Compound  Case  Theory  Remark  Result
VIr₃/H-terminated diamond(111) interface  -  DFT (r2SCAN)  -  energy per unit interface area 0.66 J/m^2
PbTi₀.₇₅Ge₀.₂₅O₃/BaTiO₃ heterostructure grown on BaTiO₃(001)  -  a dielectric-dependent hybrid + SOC  -  VBO (PbTi₀.₇₅Ge₀.₂₅O₃ relative to BaTiO₃) 0.917 eV; computed band gap of PbTi₀.₇₅Ge₀.₂₅O₃ 2.373 eV; computed band gap of BaTiO₃ 3.187 eV
InAlP (6.25% In)/GaP heterostructure grown on GaP(110)  -  HSE06 + SOC  -  CBO (GaP relative to In₀.₀₆₂₅Al₀.₉₃₇₅P) 0.587 eV; VBO (In₀.₀₆₂₅Al₀.₉₃₇₅P relative to GaP) -0.476 eV; computed band gap of In₀.₀₆₂₅Al₀.₉₃₇₅P 2.108 eV; computed band gap of GaP 2.218 eV
P4/mmm MnIr(112) on Pnnm PtO2(010)  -  r²SCAN+rVV10 with HSE06 band edges  this method failed a lab check: a barrier's change between two metals on one substrate  Schottky barrier to the conduction band 1.13 eV; Schottky barrier to the valence band 0.99 eV
zircon-type YVO₄(100) covered by cubic Fe(110)  -  r²SCAN+rVV10 with HSE06 band edges  this method failed a lab check: a barrier's change between two metals on one substrate  Schottky barrier to the conduction band 0.63 eV; Schottky barrier to the valence band 3.82 eV
film of cubic SrZrO₃(100) on cubic PbTe(100)  -  r²SCAN+rVV10  -  interfacial work of separation 0.67 J/m^2; closest atomic contact across the interface 2.36 Å; interface dipole -0.72 eV
Pd₃Sn/AlGaN₂(0001̄) interface  -  DFT (r2SCAN)  -  energy per unit interface area 1.90 J/m^2
β-AlGaO3/β-Al1.5Ga0.5O3 on β-AlGaO3(001)  -  a dielectric-dependent hybrid + SOC  -  CBO (β-Al₁.₅Ga₀.₅O₃ relative to β-AlGaO₃) 0.380 eV; computed band gap of β-AlGaO₃ 6.349 eV; computed band gap of β-Al₁.₅Ga₀.₅O₃ 6.909 eV
Te_Si at the MoSi₂(110)/Si(111) interface  1.95×10¹⁴/cm²  hybrid DFT (HSE06)  a lone dopant may differ; an idealized interface; the same calculation in r2SCAN failed its lab check  ΔΦ_Bn (doped − undoped) -0.12 eV
amorphous SiO₂/largely crystalline HfO₂ with a mixed oxide layer of 75% Be and 25% Sr  -  DFT (r2SCAN)  a learned potential made the glass  change in threshold voltage -0.321 V; added stack thickness Δt 1.427 Å; energy difference ΔE per cation relative to the parent oxide crystal -0.064 eV
film of tetragonal La₂O₂Te(103) on cubic Rb₂O(111)  -  r²SCAN+rVV10  -  interfacial work of separation 0.49 J/m^2; closest atomic contact across the interface 2.10 Å; interface dipole 1.70 eV
film of CaCu5-type ThIr₅(101̄0) on fcc Al(111)  -  r²SCAN+rVV10  -  interfacial work of separation 4.04 J/m^2; closest atomic contact across the interface 2.36 Å; contact potential across the interface 1.46 eV
TiN/6H-SiC(0001) interface  -  DFT (r2SCAN)  -  energy per unit interface area 1.08 J/m^2
rhombohedral InGaZnO₄(112̄0) on top of orthorhombic SiSe₂(110)  -  r²SCAN+rVV10 with HSE06 band edges  -  VBO (InGaZnO₄ relative to SiSe₂) -0.53 eV; CBO (InGaZnO₄ relative to SiSe₂) -0.20 eV
film of trigonal SrSb₂O₆(101̄2) on orthorhombic SrBi₂Ta₂O₉(100)  -  r²SCAN+rVV10  -  interfacial work of separation 1.34 J/m^2; closest atomic contact across the interface 2.01 Å; interface dipole 2.13 eV
Pbcn MgTe2O5(001) on C2/c SrSiO3(11-1)  -  r²SCAN+rVV10 with HSE06 band edges  -  VBO (MgTe₂O₅ relative to SrSiO₃) 2.49 eV; CBO (MgTe₂O₅ relative to SrSiO₃) -0.70 eV
AlAs₀.₀₆₂₅P₀.₆₈₇₅Sb₀.₂₅/Ge heterostructure grown on GaAs(110)  -  HSE06 + SOC  this method failed a lab check: barrier for electrons  CBO (Ge relative to AlAs₀.₀₆₂₅P₀.₆₈₇₅Sb₀.₂₅) 0.223 eV
film of cubic LaMg(100) on tetragonal MgF₂(110)  -  r²SCAN+rVV10  -  closest atomic contact across the interface 2.48 Å; interface dipole -0.98 eV
C54-TiSi₂(010)/Si(001) interface with Ga substituted for Si  1.35×10¹⁴/cm²  DFT (r2SCAN)  the contact is strongly strained; an idealized interface; this method failed its lab check  energy with respect to the main interfacial site when replacing Si in the silicon interior 1.18 eV; relative energy (Si site in the 7th atomic layer of Si vs. main interface site) 0.99 eV; energy at the substitutional site in the third Si atomic layer relative to the main interface site 0.38 eV; ΔE (substituting for Si in Si atomic layer 2, relative to the main interface site) 0.10 eV; total energy with the impurity replacing Si in the first atomic layer of Si minus that with it at the main interface site 0.00 eV; −E_seg for a dopant on the Si site in bulk C54-TiSi₂, with E_seg = E(main interface site) − E(bulk) 0.77 eV
trigonal HfS₂(0001) covered by tetragonal NbPd₃(101)  -  r²SCAN+rVV10 with HSE06 band edges  this method failed a lab check: a barrier's change between two metals on one substrate  Schottky barrier to the conduction band 0.30 eV; Schottky barrier to the valence band 1.54 eV
Pnma Co2Si(100) on I-42d CuAlSe2(101)  -  r²SCAN+rVV10 with HSE06 band edges  this method failed a lab check: a barrier's change between two metals on one substrate  Schottky barrier to the conduction band 1.34 eV; Schottky barrier to the valence band 0.97 eV
film of monoclinic ZrSe₃(001) on trigonal MgBr₂(0001)  -  r²SCAN+rVV10  -  interfacial work of separation 0.21 J/m^2; closest atomic contact across the interface 3.68 Å; interface dipole 0.03 eV
film of monoclinic Pd₅B₂(100) on monoclinic Pt₆Si₅(001)  -  r²SCAN+rVV10  -  interfacial work of separation 3.37 J/m^2; closest atomic contact across the interface 2.27 Å; contact potential across the interface -0.22 eV
film of perovskite YScO₃(100) on 1L WS₂  -  r²SCAN+rVV10  this method missed its lab check  total (electronic + ionic) dielectric constant of the film's bulk phase along the interface normal 20.6; ion-clamped dielectric constant of the film's bulk crystal perpendicular to the film plane 4.44